CuIn2AsSe2 (#119) ((001) in-plane biaxial strain of +3%) was studied in PBEsol+SOC (remark: without LO-TO splitting), where its highest zone-center phonon equals 214 cm-1.
Rb2Ag2SeTe (#187) ((10-10) in-plane biaxial strain of -2%) was studied in vdW-DF3-opt2 (remark: without LO-TO splitting), where its highest zone-center phonon equals 168 cm-1.
Ga4AlN5 (I-4) was studied in optB86b-vdW (remark: doubtful: it includes the strain energy of another functional's geometry), where its formation energy equals -0.82 eV/atom.
Within vdW-DF2, Cd3Sn2ZnO6 (C2) is found to have a computed smallest direct gap of 1.545 eV.